1. amorphous In-Zn oxide (In:Zn = 2:1), O atom (bonded to 3 In; 2.01 Å from the defect) at interstitial H (charge -1; as a hydroxyl; nearest metals Zn at 2.5 Å, Zn at 2.7 Å, In at 2.7 Å, In at 3.0 Å and In at 3.0 Å): DFT-r2SCAN (remark: not checked against measurements; a learned potential made the glass; the structure isn't a minimum in HSE06; it may ionize in a larger cell; metals trap two of the electrons, and in HSE06 such forms are almost never as stable as charge +1; includes a lasting rearrangement of the glass; without the cell's charged background, about 0.2 eV higher per unit of positive charge; with the core hole its sign may differ) initial-state ΔBE(O 1s) vs. the O mean in the defect-free film -0.22 eV, initial-state contribution to the O 1s binding energy shift, referenced to the same atom with no defect present 0.30 eV
2. amorphous oxide of Ga and Zn in the atomic ratio 1:2, O atom (bonded to 1 Ga and 3 Zn; 2.68 Å from the defect) at an O vacancy (charge 0; the missing O was bonded to 1 Ga and 3 Zn; nearest metals Zn at 1.4 Å, Ga at 1.7 Å, Zn at 2.5 Å, Zn at 2.7 Å and Zn at 2.8 Å): DFT-r2SCAN (remark: not checked against measurements; a learned potential made the glass; with the core hole its sign may differ) initial-state ΔBE(O 1s) vs. the O mean in the defect-free film 0.34 eV, initial-state contribution to the O 1s binding energy shift, referenced to the same atom with no defect present -0.23 eV
3. amorphous In-Ga-Zn-O (In:Ga:Zn = 1:4:1), O atom (bonded to 2 Ga and 1 Zn; to 3 Ga and 1 Zn without the defect; 3.37 Å from the defect) at an O vacancy holding one H (charge -1; as H on metal; the missing O was bonded to 1 In, 2 Ga and 1 Zn; nearest metals Ga at 1.7 Å, Zn at 2.1 Å, In at 2.3 Å, Ga at 2.6 Å and Ga at 3.4 Å): DFT-r2SCAN (remark: not checked against measurements; a learned potential made the glass; metals trap two of the electrons, and in HSE06 such forms are almost never as stable as charge +1; includes a lasting rearrangement of the glass; without the cell's charged background, about 0.2 eV higher per unit of positive charge; with the core hole its sign may differ) initial-state ΔBE(O 1s) vs. the O mean in the defect-free film -0.73 eV, initial-state contribution to the O 1s binding energy shift, referenced to the same atom with no defect present -0.58 eV
4. amorphous Ga-Zn oxide (Ga:Zn = 1:1), O atom (bonded to 2 Ga and 2 Zn; to 2 Ga and 1 Zn without the defect; 3.81 Å from the defect) at an O vacancy (charge +2; the missing O was bonded to 1 Ga and 3 Zn; nearest metals Ga at 2.2 Å, Zn at 2.7 Å, Zn at 2.8 Å, Zn at 2.8 Å and Zn at 3.1 Å): DFT-r2SCAN (remark: not checked against measurements; a learned potential made the glass; includes a lasting rearrangement of the glass; without the cell's charged background, about 0.2 eV higher per unit of positive charge; with the core hole its sign may differ) initial-state ΔBE(O 1s) vs. the O mean in the defect-free film 0.10 eV, initial-state contribution to the O 1s binding energy shift, referenced to the same atom with no defect present 0.57 eV
5. amorphous In-Ga-Zn oxide (In:Ga:Zn = 1:3:2), O atom (bonded to 2 Ga and 1 Zn; 3.09 Å from the defect) at an O vacancy (charge 0; the missing O was bonded to 2 Ga and 1 Zn; nearest metals Ga at 1.5 Å, Ga at 1.6 Å, Zn at 1.9 Å, Ga at 3.5 Å and Zn at 3.5 Å): DFT-r2SCAN (remark: not checked against measurements; a learned potential made the glass; with the core hole its sign may differ) initial-state ΔBE(O 1s) vs. the O mean in the defect-free film -0.07 eV, initial-state contribution to the O 1s binding energy shift, referenced to the same atom with no defect present -0.04 eV
6. amorphous In-Ga-Zn-O (In:Ga:Zn = 2:1:2), O atom (bonded to 2 In and 1 Ga; 3.04 Å from the defect) at an O vacancy holding two H (charge +2; as one H on metal and a hydroxyl; the missing O was bonded to 3 In and 1 Zn; nearest metals Zn at 1.9 Å, In at 2.1 Å, In at 2.2 Å, Ga at 3.7 Å and In at 3.8 Å): DFT-r2SCAN (remark: not checked against measurements; a learned potential made the glass; without the cell's charged background, about 0.2 eV higher per unit of positive charge; with the core hole its sign may differ) initial-state ΔBE(O 1s) vs. the O mean in the defect-free film 0.29 eV, initial-state contribution to the O 1s binding energy shift, referenced to the same atom with no defect present 0.01 eV
7. amorphous oxide of In and Zn in the atomic ratio 1:2, O atom (bonded to 3 Zn; to 1 In and 3 Zn without the defect; 3.13 Å from the defect) at interstitial H (charge -1; as H on metal; nearest metals Zn at 1.6 Å, Zn at 1.7 Å, Zn at 3.2 Å, Zn at 3.2 Å and Zn at 3.2 Å): DFT-r2SCAN (remark: not checked against measurements; a learned potential made the glass; usually not the lowest form at this charge; without the cell's charged background, about 0.2 eV higher per unit of positive charge; with the core hole its sign may differ) initial-state ΔBE(O 1s) vs. the O mean in the defect-free film -0.36 eV, initial-state contribution to the O 1s binding energy shift, referenced to the same atom with no defect present -0.10 eV
8. amorphous oxide of In and Zn in the atomic ratio 5:1, O atom (of a hydroxyl; neighbours In at 2.05 Å (which has 4 O), In at 2.18 Å (6 O); H at 0.978 Å; 0.98 Å from the defect) at interstitial H (charge -1; as a hydroxyl; nearest metals In at 2.7 Å, In at 2.7 Å, In at 2.9 Å, In at 3.3 Å and In at 3.3 Å): DFT-r2SCAN (remark: not checked against measurements; a learned potential made the glass; metals trap two of the electrons, and in HSE06 such forms are almost never as stable as charge +1; includes a lasting rearrangement of the glass; without the cell's charged background, about 0.2 eV higher per unit of positive charge; with the core hole its sign may differ) initial-state ΔBE(O 1s) vs. the O mean in the defect-free film 0.74 eV, initial-state contribution to the O 1s binding energy shift, referenced to the same atom with no defect present 0.77 eV
9. amorphous oxide of In and Ga in the atomic ratio 1:5, O atom (bonded to 1 In and 2 Ga; 1.66 Å from the defect) at an O vacancy (charge +2; the missing O was bonded to 3 Ga; nearest metals Ga at 1.4 Å, Ga at 2.2 Å, Ga at 2.4 Å, Ga at 3.4 Å and Ga at 3.5 Å): DFT-r2SCAN (remark: not checked against measurements; a learned potential made the glass; the structure isn't a minimum in HSE06; includes a lasting rearrangement of the glass; without the cell's charged background, about 0.2 eV higher per unit of positive charge; with the core hole its sign may differ) initial-state ΔBE(O 1s) vs. the O mean in the defect-free film 0.29 eV, initial-state contribution to the O 1s binding energy shift, referenced to the same atom with no defect present 0.82 eV
10. amorphous oxide of In and Zn in the atomic ratio 1:1, O atom (bonded to 4 Zn; 2.79 Å from the defect) at an O vacancy holding one H (charge +1; as H on metal; the missing O was bonded to 1 In and 2 Zn; nearest metals Zn at 1.8 Å, In at 2.1 Å, Zn at 2.4 Å, Zn at 3.4 Å and Zn at 3.5 Å): DFT-r2SCAN (remark: not checked against measurements; a learned potential made the glass; the structure isn't a minimum in HSE06; without the cell's charged background, about 0.2 eV higher per unit of positive charge; with the core hole its sign may differ) initial-state ΔBE(O 1s) vs. the O mean in the defect-free film 0.23 eV, initial-state contribution to the O 1s binding energy shift, referenced to the same atom with no defect present 0.24 eV
11. amorphous Ga-Zn oxide (Ga:Zn = 1:5), O atom (neighbours Zn at 1.92 Å (which has 4 O), Zn at 1.94 Å (4 O), Zn at 1.98 Å (4 O); 2.41 Å from the defect) at interstitial H (charge -1; as H on metal; nearest metals Zn at 1.7 Å, Zn at 1.7 Å, Zn at 2.2 Å, Zn at 2.8 Å and Zn at 3.4 Å): DFT-r2SCAN (remark: not checked against measurements; a learned potential made the glass; usually not the lowest form at this charge; without the cell's charged background, about 0.2 eV higher per unit of positive charge; with the core hole its sign may differ) initial-state ΔBE(O 1s) vs. the O mean in the defect-free film -0.70 eV, initial-state contribution to the O 1s binding energy shift, referenced to the same atom with no defect present -0.77 eV
12. amorphous In-Ga-Zn-O (In:Ga:Zn = 4:1:1), O atom (bonded to 3 In and 1 Zn; 3.66 Å from the defect) at an O vacancy (charge 0; the missing O was bonded to 4 In; nearest metals In at 1.8 Å, In at 2.1 Å, In at 2.2 Å, In at 2.8 Å and In at 3.5 Å): DFT-r2SCAN (remark: not checked against measurements; a learned potential made the glass; includes a lasting rearrangement of the glass; with the core hole its sign may differ) initial-state ΔBE(O 1s) vs. the O mean in the defect-free film -0.28 eV, initial-state contribution to the O 1s binding energy shift, referenced to the same atom with no defect present -0.20 eV